Calculated properties

Calculations on the reaction O-Zr(C5H5)(NMe2)2* + H2O → O-Zr(C5H5)(NMe2)(OH)* + HNMe2 (co-reactant's ligand exchange; following O-H* + ZrCp(NMe2)3 → O-Zr(C5H5)(NMe2)2* + HNMe2; the grafted Zr is bonded to two O of the surface) on hydroxylated monoclinic ZrO2(-111) with 4.5×10¹⁴ cm⁻² bridging OH groups (in-plane supercell area 1.33 nm²) with transition-state theory on RPBE//r²SCAN+rVV10 (remark: r2SCAN+rVV10 missed its lab check on barriers; a higher saddle may lie on the way; the barrier may be largely the molecule's release from another site) yield a base-10 logarithm of the per-site rate (s⁻¹, per free site) of barrier crossing from the gas at 1 Torr and 200 °C of -10.7, a base-10 logarithm of the per-site rate (s⁻¹, per free site) of barrier crossing from the gas at 1 Torr and 300 °C of -8.6, a base-10 logarithm of the per-site rate (s⁻¹, per free site) of barrier crossing from the gas at 1 Torr and 400 °C of -7.1, a log10 of the rate constant in s⁻¹ from the adsorbed state at 100 °C of -8.2, a log10 of the rate constant in s⁻¹ from the adsorbed state at 200 °C of -3.8 and a log10 of the rate constant in s⁻¹ from the adsorbed state at 300 °C of -0.9. With DFT-r2SCAN, we obtain for Ir migration by the vacancy mechanism in Al3Sc in Pm-3m (on Al's site, paired with a vacancy of Al) (remark: not checked against measurements) a binding energy of the solute–vacancy pair (positive values mean binding) of -0.08 eV. Calculations on an In atom (bonded to 6 O at 2.06 to 2.30 Å) in a-InGaO (In:Ga = 1:1) (quenched structure 2, no defects) with DFT-r2SCAN (remark: such values missed their lab check, which had only other elements; a learned potential made the glass) yield a QCC C_Q for In-115 of -204 MHz and an EFG tensor asymmetry of 0.79. Calculations on the etch step (*Si)2(*SiH)Si(OH) + HF(g) → (*Si)2SiF(OH) + *SiH2 (HF breaking the Si-Si dimer bond) on Si(100)-(2×1) surface with every surface dimer terminated by one H per atom (1.18 nm² slab cell) with transition-state theory on ωB97M-V//r²SCAN+rVV10 (remark: r2SCAN+rVV10 missed its lab check on barriers) yield a log10 of the rate per empty site in s⁻¹ for gas-phase reactant at 1 Torr crossing the barrier at 25 °C of -16.7, a log10 of the rate per empty site in s⁻¹ for gas-phase reactant at 1 Torr crossing the barrier at 250 °C of -8.3, a log10 of the rate per empty site in s⁻¹ for gas-phase reactant at 1 Torr crossing the barrier at 600 °C of -3.7, a log10 of the rate constant (s⁻¹) from the adsorbed state at 25 °C of -14.9, a log10 of the rate constant (s⁻¹) from the adsorbed state at 250 °C of -3.1 and a log10 of the rate constant (s⁻¹) from the adsorbed state at 600 °C of 3.2. Calculations on the gas-phase reaction CoCp(CO) + cyclo[NHSiH2NHSiH2] → CoH(cyclo[NSiH2NHSiH2])Cp(CO) (second reactant: a molecular model of a silazane ring of two Si; surface modeled: silicon nitride) with ωB97X-D3(BJ) yield a distance in the product between the formerly bonded H and N atoms of 2.32 Å, a Mayer bond index for the cleaved H-N bond in the product of 0.00, a r_Co–H (new bond, product geometry) of 1.44 Å, a Mayer bond order (MBO) of the newly formed Co–H bond in the product of 0.84, a r_Co–N (new bond, product geometry) of 1.89 Å and a Mayer bond order (MBO) of the newly formed Co–N bond in the product of 0.79. Calculations on a nickel dopant on a carbon site in 4H-silicon carbide (4H, C(k) site, q = +2, off-center Ni (vacancy-interstitial-like), no phonon-carrier scattering, n_def = 1×10²⁰ cm⁻³, orientational average) with HSE06 (partly with r²SCAN force constants) + T-matrix and Boltzmann transport (remark: the same calculation in r2SCAN missed its lab check on dopants that give free carriers; the defect's scattering is probably a little low; from a small supercell, whose images affect the defect strongly) yield a lattice contribution to thermal conductivity at room temperature including boundary scattering with L_b = 20 nm of 22.7 W/(m K), a lattice contribution to thermal conductivity at room temperature including boundary scattering with L_b = 100 nm of 42.4 W/(m K) and a lattice contribution to thermal conductivity at room temperature including boundary scattering with L_b = 1000 nm of 64.9 W/(m K). With ωB97X-D3(BJ), we obtain for gaseous Mo(O)EtCl⁻ (doublet, rearranged, anion of: chloro(ethyl)oxomolybdenum) a Hirshfeld charge q(Mo) of 0.48 e, a Hirshfeld charge q(O) of -0.44 e, a Hirshfeld charge q(Cl) of -0.41 e, a Hirshfeld atomic spin population of molybdenum of 0.87, a Hirshfeld atomic spin population of oxygen of 0.01 and a Hirshfeld atomic spin population of chlorine of 0.08. Calculations on heavily indium-doped germanium (Fd-3m, 3.12% of sites substituted, 1.4×10²¹ cm⁻³) (neutral dopants in a periodic supercell, undoped r2SCAN lattice parameters, without SOC, CBM taken at L) with LAK on r²SCAN geometries (remark: not checked against measurements) yield a relative band velocity at E_F (doped/undoped, with the dopant-array band-folding correction) of 1, a Fermi-surface spectral weight of the unfolded band of 78 %, a projection of the band onto In atoms at the Fermi surface of 8.1 % and a percentage contribution of the replaced atom to the undoped band at the Fermi level of 3.1 %.